{"compound": "CaAuSi", "space_group": "No. 12", "method": "r²SCAN", "Vzz(Ca) [×10²¹ V/m²]": 0.50, "EFG asymmetry parameter η at the Ca site": 0.11, "abs(CQ) for Ca [MHz]": 0.497, "highest nuclear quadrupole resonance frequency of calcium [MHz]": 0.106, "Vzz(Si) [×10²¹ V/m²]": 2.37, "EFG asymmetry parameter η at the Si site": 0.38}
{"compound": "Y₄AgInO", "space_group": "No. 63", "method": "r²SCAN", "Vzz(Ag) [×10²¹ V/m²]": 20.1, "EFG asymmetry parameter η at the Ag site": 0.05, "Vzz(In) [×10²¹ V/m²]": 1.86, "EFG asymmetry parameter η at the In site": 0.71, "abs(CQ) for In [MHz]": 34.7, "highest nuclear quadrupole resonance frequency of indium [MHz]": 5.54}
{"compound": "K₂RaSnPo₄", "space_group": "No. 121", "method": "r2SCAN+rVV10", "Vzz(K) [×10²¹ V/m²]": -1.41, "EFG asymmetry parameter η at the K site": 0.47, "abs(CQ) for K [MHz]": 2.05, "highest nuclear quadrupole resonance frequency of potassium [MHz]": 1.06, "Vzz(Ra) [×10²¹ V/m²]": -15.6, "EFG asymmetry parameter η at the Ra site": 0.00}
{"compound": "Nb₃Fe", "space_group": "No. 11", "method": "r²SCAN", "Vzz(Fe) [×10²¹ V/m²]": 4.34, "EFG asymmetry parameter η at the Fe site": 0.09}
{"compound": "Ba₆CuAg₃", "space_group": "No. 11", "method": "r²SCAN", "Vzz(Cu) [×10²¹ V/m²]": -2.75, "EFG asymmetry parameter η at the Cu site": 0.70, "abs(CQ) for Cu [MHz]": 14.6, "highest nuclear quadrupole resonance frequency of copper [MHz]": 7.90}
{"compound": "Ba2AlGe3", "space_group": "Pmm2", "method": "r²SCAN", "Vzz(Al) [×10²¹ V/m²]": 0.20, "EFG asymmetry parameter η at the Al site": 0.85, "abs(CQ) for Al [MHz]": 0.695, "highest nuclear quadrupole resonance frequency of aluminum [MHz]": 0.188}
{"compound": "YAuAl", "space_group": "No. 187", "method": "r²SCAN", "Vzz(Al) [×10²¹ V/m²]": 3.00, "EFG asymmetry parameter η at the Al site": 0.00, "abs(CQ) for Al [MHz]": 10.6, "highest nuclear quadrupole resonance frequency of aluminum [MHz]": 3.19}
{"compound": "KCeP4O12", "space_group": "P21/c", "method": "r2SCAN+U", "Vzz(K) [×10²¹ V/m²]": 1.88, "EFG asymmetry parameter η at the K site": 0.83, "abs(CQ) for K [MHz]": 2.75, "highest nuclear quadrupole resonance frequency of potassium [MHz]": 1.52}